rev-vdW-DF2 run on AlBr adsorbate on Mo(321) (remark: some starts fell apart, so it may be short-lived) finished: nearest-neighbour Al_ads–Mo_surf distance = 2.58 Å, nearest-neighbour Br_ads–Mo_surf distance = 2.73 Å, aluminum–bromine bond length in the adsorbate = 2.60 Å